Computed values

Crystal  Symmetry  System  Functional  Remark  Result
clean W(110)  -  O atom (bonded to C, and to W of the surface) of intact adsorbed Mo(CO)6, coverage 0.88 per nm²  r²SCAN on r²SCAN+rVV10 geometries  at best metastable, as a reacted form is lower  ground-state q_Bader(O) -1.14 e; Bader charge on core-ionised O, counting the hole's positive charge -0.76 e; Bader electrons gained by the adsorbate upon core-hole creation (overestimates the charge transfer) 0.87
zinc-blende GaP  F-43m  O on P's site, net spin 0 μB at charge +1 and 1 μB at charge 0  HSE  this level is far from its measurements; such barriers missed their lab check, and real ones can be far lower  E_b,p (classical, CC diagram, q = 0 before capture) 0.70 eV; Marcus barrier for valence-band hole capture by the 0 charge state 0.71 eV
GaAs(110), with one OH on each top Ga and one H on each top As  -  etch step *Ga + *AsH2 + HCl(g) → *Ga-Cl + AsH3(g) (HCl turning AsH2 into AsH3; once the site has reacted with 1 HCl), 1.35 nm² cell  ωB97M-V//r²SCAN+rVV10  not checked against measurements; a surface atom is also pulled from its site; the surface is metastable, as it has a lower form  net reaction energy including product desorption, relative to the separated reactants 0.14 eV; ΔE_rxn (separated reactants → adsorbed products, before desorption) 0.03 eV
polar orthorhombic (Pca21) ZrO2 with Al on 12.5% of the cation sites, Ti on 6.25% of the cation sites and compensating vacancies on 3.12% of the O sites  -  stress-free, one quasi-random Zr26Al4Ti2O62 cell, single domain, axis 1 the long one and 3 along the polarization as counted from fluorite  r²SCAN+rVV10  not checked against measurements  C11 267 GPa; C22 339 GPa; C33 320 GPa; C23 116 GPa; C13 68 GPa; C12 116 GPa
Ni2Al3  P-3m1  (01-11) surface, outer planes as cut: Al/Ni/Al/Al at depths of 0.0/0.5/0.9/1.9 Å, axes: 4.0 × 4.0 × 4.9 Å  RPBE//rev-vdW-DF2  not checked against measurements  γ_surf (at mid-range chemical potentials) 1.9 J m⁻²
gaseous Al(acac)⁻  -  doublet, anion of: (acetylacetonato)aluminium  ωB97X-D3(BJ)  -  Hirshfeld charge q(Al) -0.07 e; net charge on the acac moiety from Hirshfeld population analysis -0.93 e; Al Hirshfeld spin population 0.02; Hirshfeld spin population on the acetylacetonato ligand 0.98
ruthenium metal (Ru)  No. 194  O atoms randomly occupying interstitial sites, 3.1 per 100 lattice sites  GGA-PBEsol  -  typical nearest-neighbor distance d(O–O) 4.54 Å; typical nearest-neighbor distance from O to Ru 1.88 Å; typical nearest-neighbor distance d(Ru–Ru) 2.58 Å
zinc-blende indium(III) arsenide  -  Ag at an interstitial site (Agᵢ), with the pure elements as reservoirs  r²SCAN+rVV10 with HSE06 band edges  a lower state may be missing; not checked against measurements  midgap formation energy 0.85 eV; stable charge state q at midgap E_F 1 e
w-indium(III) nitride  -  substitutional Ta impurity at the In site (TaIn), with the pure elements as reservoirs  r²SCAN with HSE06 band edges  an unsure finite-size correction; not checked against measurements  midgap formation energy -5.02 eV; stable charge state q at midgap E_F 2 e
amorphous GaZnO_x (Ga/Zn = 1/5)  -  O atom (neighbours Ga at 1.83 Å (which has 3 O), Ga at 1.91 Å (4 O), Zn at 2.09 Å (5 O); 2.64 Å from the defect) at an O vacancy (charge +1; the missing O was bonded to 1 Ga and 2 Zn; nearest metals Ga at 1.8 Å, Zn at 1.8 Å, Zn at 1.8 Å, Zn at 3.1 Å and Zn at 3.4 Å)  HSE06 on r²SCAN geometries  not checked against measurements; a learned potential made the glass; this form is never the stable one in HSE06  one-third of the trace of the ¹⁷O hyperfine tensor -61.4 MHz; smallest-magnitude principal value of the ¹⁷O hyperfine tensor -48.5 MHz; ¹⁷O hyperfine principal value (intermediate in magnitude) -48.9 MHz; oxygen-17 principal hyperfine parameter A of largest magnitude -86.7 MHz
gas-phase reaction TaCl5(NHMe2) → TaCl5 + HNMe2  -  -  CCSD(T)//PBE0-D3(BJ)  not checked against measurements  DH_298 (bond dissociation enthalpy) 133.3 kJ mol⁻¹
α-In₂Se₃-type Ga₂Se₃ monolayer  -  at -4% biaxial strain, relaxed from a polar start, fourfold metal below and sixfold above  GGA-PBEsol  not checked against measurements  energy of the valence band top measured from the vacuum level above -5.619 eV; conduction band edge E_c relative to the vacuum level on the upper side -4.765 eV